Calculated properties

Q: What does r2SCAN with spin-orbit coupling give for Tl2SnP2S6 (space group P-3m1, No. 164)?
A: The Rashba contribution to the spin texture at the conduction band edge (r2SCAN) is 0.00 % and the valley splitting energy at the top of the valence band with the r2SCAN meta-GGA is 0.000 meV.

Q: What does r2SCAN with spin-orbit coupling give for Al2TeSe2 (space group I41md, No. 109)?
A: The Rashba contribution to the spin texture at the conduction band edge (r2SCAN) is 88 %, the proportion of conduction band edge spin polarization along one axis, r2SCAN meta-GGA is 69 %, the r²SCAN-calculated overall uniaxial share of spin polarisation at the conduction band edge is 46 % and the valley splitting energy at the top of the valence band with the r2SCAN meta-GGA is 0.000 meV.